Relaxed structures from a DFT study of La on Hf's site next to La on Hf's site in HfO2 (Pca21)

They can include metastable forms, forms that only their symmetry keeps from distorting, and reference structures, such as a clean host or a free molecule. Many lattices were held, and may come from another functional. Learned potentials proposed many of the starting structures, and made any amorphous part.

A supercell with the defect (46 Hf, 2 La and 96 O atoms, charge -1, net moment 1 μB), relaxed in HSE06:
144
Lattice="-5.2461 -10.0602 5.0588 -5.2461 5.0301 -10.1176 5.2461 -5.0301 -10.1176" pbc="T T T"
Hf -0.176 -1.204 -17.673
O -1.376 -4.823 -16.448
O -1.388 0.209 -16.397
O -3.325 -2.906 -15.829
O -0.676 -2.164 -15.837
Hf 0.199 -3.856 -15.167
Hf -2.436 -1.197 -15.184
Hf -2.447 -6.03 -15.103
O -3.883 -5.21 -13.886
O -1.222 -4.8 -13.897
O -3.835 -0.325 -13.938
O -1.225 0.184 -13.898
O 0.694 -2.863 -13.367
O -1.935 -7.169 -13.341
O -4.579 -2.897 -13.31
O -1.925 -2.167 -13.332
O -4.476 -7.848 -13.08
Hf 2.417 -3.879 -12.651
Hf -2.784 1.117 -12.669
Hf -2.784 -8.888 -12.582
Hf -5.451 -6.175 -12.6
Hf -0.195 -6.221 -12.626
Hf -2.819 -3.829 -12.608
Hf -0.174 -1.177 -12.643
O -1.394 -9.891 -11.374
O -4.046 -5.215 -11.356
O 1.121 -5.196 -11.377
O -1.447 -4.846 -11.382
O -4.001 -0.201 -11.392
O -1.39 0.193 -11.37
O -4.027 -10.27 -11.333
O 3.614 -4.91 -11.349
O -3.387 2.212 -10.885
O -5.946 -7.176 -10.794
O -0.719 -7.203 -10.812
O -3.326 -2.863 -10.81
O 1.903 -2.829 -10.828
O -5.946 -2.151 -10.845
O -0.718 -2.167 -10.842
O -3.282 -7.943 -10.703
Hf -2.467 -11.236 -10.092
Hf -5.075 -8.895 -10.114
Hf 0.17 -8.894 -10.129
Hf -2.46 -6.196 -10.1
Hf -5.076 -3.836 -10.111
Hf 0.162 -3.844 -10.115
Hf -2.432 -1.169 -10.117
Hf -5.051 1.166 -10.078
Hf 2.729 -6.235 -10.041
O -1.251 -9.839 -8.878
O -6.413 -4.858 -8.859
O -1.236 -4.831 -8.865
O -3.843 -0.208 -8.853
O -6.476 0.199 -8.86
O -1.223 0.175 -8.864
O -3.866 -10.261 -8.836
O -3.841 -5.21 -8.846
O 1.339 -5.219 -8.848
O 3.911 -4.946 -8.733
O -7.111 -2.155 -8.378
O -1.942 -12.197 -8.286
O -4.571 -7.904 -8.282
O 0.687 -7.895 -8.31
O -7.192 -7.186 -8.288
O -1.938 -7.163 -8.262
O 0.713 -2.859 -8.303
O -4.544 -2.848 -8.312
O -1.918 -2.174 -8.311
O -4.547 2.11 -8.233
O 3.265 -7.21 -8.142
Hf -0.204 -11.188 -7.623
Hf -2.821 -8.868 -7.602
Hf 2.42 -8.903 -7.564
Hf -5.406 -6.21 -7.582
Hf -0.188 -6.196 -7.6
Hf -7.929 -3.861 -7.633
Hf -2.805 -3.856 -7.593
Hf 2.449 -3.875 -7.593
Hf -0.174 -1.176 -7.58
Hf -5.414 -1.139 -7.64
Hf -2.785 1.161 -7.568
O -1.401 -4.833 -6.351
O -1.398 0.171 -6.351
O -4.035 -10.238 -6.326
O 1.213 -10.23 -6.317
O -1.418 -9.727 -6.346
O -3.97 -5.26 -6.327
O 1.245 -5.247 -6.349
O -8.952 -5.14 -6.299
O -6.499 -4.805 -6.338
O -4.045 -0.22 -6.32
O -8.192 -2.716 -5.859
O -0.743 -11.969 -5.843
O -3.339 -7.895 -5.761
O -5.959 -7.199 -5.768
O 1.922 -2.853 -5.82
O -3.411 -2.845 -5.812
O -6.009 -2.187 -5.766
O -0.715 -2.187 -5.775
O -3.307 2.14 -5.753
O -0.675 -7.158 -5.748
Hf -2.471 -11.176 -5.087
Hf -5.077 -8.884 -5.052
Hf -7.667 -6.172 -5.053
Hf -2.429 -6.216 -5.068
Hf 0.185 -3.906 -5.105
Hf -2.456 -1.173 -5.055
La 0.102 -13.83 -5.014
Hf 0.135 -8.877 -5.044
Hf -5.034 -3.94 -5.042
O -1.333 0.299 -3.867
O -3.859 -10.245 -3.791
O -1.258 -9.858 -3.791
O -3.852 -5.246 -3.811
O -6.46 -4.864 -3.789
O -1.221 -4.878 -3.831
O -3.891 -0.229 -3.792
O -9.028 -5.302 -3.674
O 0.78 -3.093 -3.362
O -2.035 -2.272 -3.369
O -1.858 -12.281 -3.32
O -4.551 -7.896 -3.239
O -7.147 -7.245 -3.228
O -1.929 -7.199 -3.24
O -4.606 -2.904 -3.232
Hf -2.822 -8.877 -2.521
Hf -5.438 -6.228 -2.506
Hf -0.168 -6.194 -2.546
Hf -2.828 -3.881 -2.546
La -0.069 -1.248 -2.471
O -4.048 -10.241 -1.279
O -1.427 -9.858 -1.257
O -4.035 -5.233 -1.277
O -1.389 -4.813 -1.288
O -3.342 -7.861 -0.724
O -5.952 -7.191 -0.684
O -3.357 -2.871 -0.745
O -0.767 -2.189 -0.389
Hf -2.443 -11.246 -0.003
Hf -5.078 -8.879 0.029
Hf -2.44 -6.185 -0.028
O -3.725 -10.113 1.163
O -3.847 -5.217 1.242
O -4.535 -7.892 1.913
